Computed values

Within r²SCAN, WTc (P42/mmc) is found to have a bulk elastic modulus of 315 GPa.
Within r²SCANh, tetragonal BeZnP4 (#76) is found to have a calculated band gap E_g of 1.90 eV.